DFT results

adsorbed TaCl5 on bare Cu(100), molecularly adsorbed at 0.99 per nm² by rev-vdW-DF2 (remark: the same calculation in r2SCAN+rVV10 missed its lab check) → adsorbate binding energy Eb (more negative = stronger binding) -1.61 eV
atomic Cl adsorbed on Ni/Si-terminated NiSi(111) precovered with 1.9 Me-amd per nm², 1.54 nm² cell, Me-amd: N,N'-dimethylacetamidinate by optB88-vdW//rev-vdW-DF2 (remark: the same calculation in rev-vdW-DF2 missed its lab check on clean surfaces; the layer rearranges into a higher form than its reference, and a lower one may exist; the search may have missed a lower arrangement of the layer) → adsorption energy ΔE_ads (exothermic negative) -3.69 eV
SiH3(NiPr2) adsorbed on bare Ti(0001), coverage 0.84 per nm², intact by rev-vdW-DF2 (remark: the same calculation in r2SCAN+rVV10 missed its lab check; the program warned about an electronic state; at best metastable, as a reacted form is lower in r2SCAN+rVV10) → adsorbate binding energy Eb (more negative = stronger binding) -0.59 eV
Sc(Me-amd)Cp2 adsorbed on Al/Sc-terminated Al3Sc(111) precovered with 2.0 (Cp) per nm², 2.03 nm² cell, Me-amd: N,N'-dimethylacetamidinate by RPBE//rev-vdW-DF2 (remark: the same calculation in rev-vdW-DF2 missed its lab check on clean surfaces) → adsorption energy ΔE_ads (exothermic negative) 0.50 eV, adsorption energy difference from the bare surface (positive if weaker) 0.37 eV
acetic acid adsorbed on bare 4H-SiC(11-20), coverage 0.93 per nm², intact by rev-vdW-DF2//r2SCAN+rVV10 (remark: the same calculation in r2SCAN+rVV10 missed its lab check; at best metastable, as a reacted form is lower in r2SCAN+rVV10) → adsorbate binding energy Eb (more negative = stronger binding) -2.22 eV
SiF3I adsorbed on the Si-terminated HfSi(210) surface (b < c < a) by rev-vdW-DF2 (remark: this method missed its lab check) → adsorption energy ΔE_ads (exothermic negative) -0.70 eV, formation energy relative to HF(g), SiH4(g), HI(g) and H2(g) -5.13 eV
Rh(Me-amd)(CO)2 adsorbed on Rh(111) precovered with 5.1 C2H5 per nm², 1.57 nm² cell, Me-amd: N,N'-dimethylacetamidinate by rev-vdW-DF2 (remark: this method missed its lab check on clean surfaces; a ligand is bound by another atom than usual) → adsorption energy ΔE_ads (exothermic negative) -1.60 eV, adsorption energy difference from the bare surface (positive if weaker) 1.96 eV
trisilylamine adsorbed on α-cristobalite SiO2(101) with 4.9 Si-CH3 per nm², molecularly adsorbed at 0.61 per nm² by RPBE-D3//r2SCAN+rVV10 (remark: not checked against measurements) → adsorbate binding energy Eb (more negative = stronger binding) -0.38 eV